First-principles data

Task: estimate the r2SCAN+rVV10 result for a free-standing (111) film of 5 cation layers cut from cubic (fluorite, Fm-3m) CeO2 (with 3 HF taken up on each face per 51 Å² cell) (remark: not checked against measurements).
Answer: surface excess stress parallel to the cell edge of length 7.67 Å (positive values indicate tension) -0.40 N/m, surface stress component perpendicular to the 7.67 Å axis (positive in tension) -0.46 N/m and magnitude of the surface shear stress along the 7.67 Å cell edge 0.00 N/m